Calculated properties

According to binary-encounter-Bethe (BEB) theory on Hartree-Fock orbitals with an ωB97M-V threshold, gaseous Ru(cod)(CO)2 (name: dicarbonyl(1,5-cyclooctadiene)ruthenium) (remark: not checked against measurements) has a total EI cross section (10 eV) of 0.848 Å².
According to binary-encounter-Bethe (BEB) theory on G0W0 levels//ωB97X-D3(BJ), gaseous GeEt2 (name: diethylgermanium) (remark: not checked against measurements) has a total EI cross section (10 eV) of 0.587 Å², a total EI cross section (12 eV) of 1.43 Å², a total EI cross section (15 eV) of 3.31 Å², a total EI cross section (20 eV) of 7.25 Å², a total EI cross section (30 eV) of 12.5 Å² and a total EI cross section (50 eV) of 16.3 Å².
According to binary-encounter-Bethe (BEB) theory on G0W0 levels//ωB97X-D3(BJ), gaseous FeF(CO)4 (name: tetracarbonylfluoroiron) (remark: not checked against measurements) has a total EI cross section (10 eV) of 0.171 Å², a total EI cross section (12 eV) of 0.556 Å², a total EI cross section (15 eV) of 1.40 Å², a total EI cross section (20 eV) of 3.87 Å², a total EI cross section (30 eV) of 8.99 Å² and a total EI cross section (50 eV) of 14.2 Å².
According to binary-encounter-Bethe (BEB) theory on G0W0 levels//ωB97X-D3(BJ), gaseous SiFI (name: fluoroiodosilylene) (remark: not checked against measurements) has a total EI cross section (10 eV) of 0.0475 Å², a total EI cross section (12 eV) of 1.03 Å², a total EI cross section (15 eV) of 2.61 Å², a total EI cross section (20 eV) of 4.89 Å², a total EI cross section (30 eV) of 7.75 Å² and a total EI cross section (50 eV) of 9.53 Å².
At the binary-encounter-Bethe (BEB) theory on G0W0 levels//ωB97X-D3(BJ) level, gaseous SeMe(NEt2) (name: (diethylamido)(methyl)selenium) (remark: not checked against measurements) shows a total EI cross section (10 eV) of 0.659 Å², a total EI cross section (12 eV) of 1.60 Å², a total EI cross section (15 eV) of 3.96 Å², a total EI cross section (20 eV) of 8.99 Å², a total EI cross section (30 eV) of 16.1 Å² and a total EI cross section (50 eV) of 21.5 Å².
At the binary-encounter-Bethe (BEB) theory on G0W0 levels//ωB97X-D3(BJ) level, gaseous Ru(CO)4(PF3) (name: tetracarbonyl(trifluorophosphine)ruthenium) (remark: not checked against measurements) shows a total EI cross section (10 eV) of 0.368 Å², a total EI cross section (12 eV) of 1.12 Å², a total EI cross section (15 eV) of 2.33 Å², a total EI cross section (20 eV) of 5.85 Å², a total EI cross section (30 eV) of 13.0 Å² and a total EI cross section (50 eV) of 19.9 Å².
At the binary-encounter-Bethe (BEB) theory on G0W0 levels//ωB97X-D3(BJ) level, gaseous RuCl4 (name: ruthenium tetrachloride) (remark: not checked against measurements; a ground state's spin is unsure) shows a total EI cross section (10 eV) of 0.0102 Å², a total EI cross section (12 eV) of 0.415 Å², a total EI cross section (15 eV) of 2.61 Å², a total EI cross section (20 eV) of 7.27 Å², a total EI cross section (30 eV) of 13.2 Å² and a total EI cross section (50 eV) of 17.9 Å².
At the binary-encounter-Bethe (BEB) theory on Hartree-Fock orbitals with an ωB97M-V threshold level, gaseous RuI(CO)2 (name: dicarbonyliodoruthenium) (remark: not checked against measurements) shows a total EI cross section (10 eV) of 0.379 Å².
At the binary-encounter-Bethe (BEB) theory on G0W0 levels//ωB97X-D3(BJ) level, gaseous WO2H (name: hydridodioxotungsten) (remark: not checked against measurements) shows a total EI cross section (10 eV) of 0.0414 Å², a total EI cross section (12 eV) of 0.196 Å², a total EI cross section (15 eV) of 1.02 Å², a total EI cross section (20 eV) of 2.93 Å², a total EI cross section (30 eV) of 5.43 Å² and a total EI cross section (50 eV) of 7.57 Å².
At the binary-encounter-Bethe (BEB) theory on G0W0 levels//ωB97X-D3(BJ) level, gaseous FeBr(CO) (name: bromo(carbonyl)iron) (remark: not checked against measurements) shows a total EI cross section (10 eV) of 0.170 Å², a total EI cross section (12 eV) of 0.897 Å², a total EI cross section (15 eV) of 2.23 Å², a total EI cross section (20 eV) of 4.27 Å², a total EI cross section (30 eV) of 7.35 Å² and a total EI cross section (50 eV) of 10.0 Å².
According to binary-encounter-Bethe (BEB) theory on G0W0 levels//ωB97X-D3(BJ), gaseous HfCl3(NC4H8) (name: trichloro(pyrrolidino)hafnium) (remark: not checked against measurements) has a total EI cross section (10 eV) of 0.0904 Å², a total EI cross section (12 eV) of 0.445 Å², a total EI cross section (15 eV) of 3.78 Å², a total EI cross section (20 eV) of 10.2 Å², a total EI cross section (30 eV) of 19.0 Å² and a total EI cross section (50 eV) of 25.9 Å².
At the binary-encounter-Bethe (BEB) theory on G0W0 levels//ωB97X-D3(BJ) level, gaseous GaCl(OiPr) (name: chloro(isopropoxo)gallium) (remark: not checked against measurements) shows a total EI cross section (10 eV) of 0.118 Å², a total EI cross section (12 eV) of 0.546 Å², a total EI cross section (15 eV) of 2.29 Å², a total EI cross section (20 eV) of 6.06 Å², a total EI cross section (30 eV) of 11.3 Å² and a total EI cross section (50 eV) of 15.7 Å².
At the binary-encounter-Bethe (BEB) theory on G0W0 levels//ωB97X-D3(BJ) level, gaseous PF2 (name: phosphorus difluoride) (remark: not checked against measurements) shows a total EI cross section (10 eV) of 0.0627 Å², a total EI cross section (12 eV) of 0.222 Å², a total EI cross section (15 eV) of 0.507 Å², a total EI cross section (20 eV) of 1.30 Å², a total EI cross section (30 eV) of 2.92 Å² and a total EI cross section (50 eV) of 4.52 Å².
At the binary-encounter-Bethe (BEB) theory on G0W0 levels//ωB97X-D3(BJ) level, gaseous Nb(NtBu)Cl2 (name: (tert-butylimido)dichloroniobium) (remark: not checked against measurements) shows a total EI cross section (10 eV) of 0.188 Å², a total EI cross section (12 eV) of 0.847 Å², a total EI cross section (15 eV) of 3.92 Å², a total EI cross section (20 eV) of 9.94 Å², a total EI cross section (30 eV) of 18.0 Å² and a total EI cross section (50 eV) of 24.3 Å².
At the binary-encounter-Bethe (BEB) theory on G0W0 levels//ωB97X-D3(BJ) level, gaseous In(NCO) (name: (isocyanato)indium) (remark: not checked against measurements) shows a total EI cross section (10 eV) of 0.0339 Å², a total EI cross section (12 eV) of 0.581 Å², a total EI cross section (15 eV) of 1.52 Å², a total EI cross section (20 eV) of 3.34 Å², a total EI cross section (30 eV) of 5.91 Å² and a total EI cross section (50 eV) of 8.42 Å².
According to binary-encounter-Bethe (BEB) theory on G0W0 levels//ωB97X-D3(BJ), gaseous SiCl(NCO) (name: chloro(isocyanato)silicon) (remark: not checked against measurements) has a total EI cross section (10 eV) of 0.00278 Å², a total EI cross section (12 eV) of 0.328 Å², a total EI cross section (15 eV) of 1.53 Å², a total EI cross section (20 eV) of 3.92 Å², a total EI cross section (30 eV) of 7.42 Å² and a total EI cross section (50 eV) of 10.3 Å².
At the binary-encounter-Bethe (BEB) theory on Hartree-Fock orbitals with an ωB97M-V threshold level, gaseous MoCl4(PMe3) (name: tetrachloro(trimethylphosphine)molybdenum) (remark: not checked against measurements) shows a total EI cross section (10 eV) of 0.304 Å² and a total EI cross section (12 eV) of 0.934 Å².
According to binary-encounter-Bethe (BEB) theory on G0W0 levels//ωB97X-D3(BJ), gaseous LaCl2I (name: dichloroiodolanthanum) (remark: not checked against measurements) has a total EI cross section (10 eV) of 0.0200 Å², a total EI cross section (12 eV) of 1.27 Å², a total EI cross section (15 eV) of 4.75 Å², a total EI cross section (20 eV) of 9.22 Å², a total EI cross section (30 eV) of 14.4 Å² and a total EI cross section (50 eV) of 17.8 Å².
According to binary-encounter-Bethe (BEB) theory on G0W0 levels//ωB97X-D3(BJ), gaseous MoCl3(OtBu) (name: (tert-butoxo)trichloromolybdenum) (remark: not checked against measurements) has a total EI cross section (10 eV) of 0.211 Å², a total EI cross section (12 eV) of 0.704 Å², a total EI cross section (15 eV) of 3.72 Å², a total EI cross section (20 eV) of 10.2 Å², a total EI cross section (30 eV) of 19.3 Å² and a total EI cross section (50 eV) of 26.5 Å².
At the binary-encounter-Bethe (BEB) theory on G0W0 levels//ωB97X-D3(BJ) level, gaseous InMe2(SMe) (name: (methanethiolato)dimethylindium) (remark: not checked against measurements) shows a total EI cross section (10 eV) of 0.486 Å², a total EI cross section (12 eV) of 1.63 Å², a total EI cross section (15 eV) of 3.81 Å², a total EI cross section (20 eV) of 8.08 Å², a total EI cross section (30 eV) of 13.8 Å² and a total EI cross section (50 eV) of 18.0 Å².
At the binary-encounter-Bethe (BEB) theory on G0W0 levels//ωB97X-D3(BJ) level, gaseous RhI2 (name: rhodium diiodide) (remark: not checked against measurements; a ground state's spin is unsure) shows a total EI cross section (10 eV) of 0.205 Å², a total EI cross section (12 eV) of 2.05 Å², a total EI cross section (15 eV) of 5.26 Å², a total EI cross section (20 eV) of 9.35 Å², a total EI cross section (30 eV) of 14.0 Å² and a total EI cross section (50 eV) of 16.8 Å².
At the binary-encounter-Bethe (BEB) theory on G0W0 levels//ωB97X-D3(BJ) level, gaseous Te(OH)(OtBu) (name: (tert-butoxo)(hydroxo)tellurium) (remark: not checked against measurements) shows a total EI cross section (10 eV) of 0.579 Å², a total EI cross section (12 eV) of 1.35 Å², a total EI cross section (15 eV) of 3.45 Å², a total EI cross section (20 eV) of 7.93 Å², a total EI cross section (30 eV) of 14.3 Å² and a total EI cross section (50 eV) of 19.5 Å².
At the binary-encounter-Bethe (BEB) theory on G0W0 levels//ωB97X-D3(BJ) level, gaseous NiMe2 (name: dimethylnickel) (remark: not checked against measurements; a ground state's spin is unsure) shows a total EI cross section (10 eV) of 0.110 Å², a total EI cross section (12 eV) of 0.496 Å², a total EI cross section (15 eV) of 1.52 Å², a total EI cross section (20 eV) of 3.46 Å², a total EI cross section (30 eV) of 6.30 Å² and a total EI cross section (50 eV) of 8.86 Å².
At the binary-encounter-Bethe (BEB) theory on G0W0 levels//ωB97X-D3(BJ) level, gaseous VH2 (name: vanadium dihydride) (remark: not checked against measurements) shows a total EI cross section (10 eV) of 0.191 Å², a total EI cross section (12 eV) of 0.928 Å², a total EI cross section (15 eV) of 2.05 Å², a total EI cross section (20 eV) of 3.42 Å², a total EI cross section (30 eV) of 4.87 Å² and a total EI cross section (50 eV) of 5.72 Å².